## low-density amorphous InGaZnO4 (4.75 g/cm³), In atom (bonded to 6 O; 3.48 Å from the defect) at an O vacancy (charge +2; the missing O was bonded to 1 In, 1 Ga and 1 Zn; nearest metals Ga at 2.1 Å, In at 2.5 Å, Zn at 2.5 Å, In at 3.3 Å and Ga at 3.4 Å)
LAK on r2SCAN geometries results
remark: such values missed their lab check, which had only other elements; a learned potential made the glass
indium-115 quadrupolar coupling C_Q: -138 MHz